According to PET-MAD-S 1.6 (machine-learned potential), Ga3NPSb in P3m1 has a bulk modulus B0 of 76 GPa.

At the PET-MAD-S 1.6 (machine-learned potential) level, Pt3Sc2Ca in P4/mmm shows a bulk modulus B0 of 90 GPa.

At the DFT (LDA) level, the (001) face of AlIr4 in I4/m (9.6 Å slab) shows a DOS near EF (about ±0.2 eV) of 0.938 states/eV per atom.

According to r2SCAN+rVV10, Cu substituting for Co in W2IrCo in P4/mmm (1 in 8) has a DOS near EF (about ±0.4 eV) of 0.510 states/eV per atom.

At the sX-LDA level, the (100) face of AgIBr2 in C2/m (11.0 Å slab) shows a theoretical Eg of 1.3 eV.

According to hybrid DFT (HSE06), the (100) face of Pt8Sb in I4/mmm (8.4 Å slab) has a theoretical Eg of 0.0 eV.

At the hybrid DFT (HSE06) level, a neutral In-on-Au antisite (3-fold site) in Ca3Au4Zn2In2 in P-3m1 (33-atom cell) shows a DOS near EF (about ±0.4 eV) of 0.397 states/eV per atom.

According to DFT-PBEsol, Be substituting for B in SrYBS4 in P21/m (1 in 4) has a substitution energy of -0.2 eV.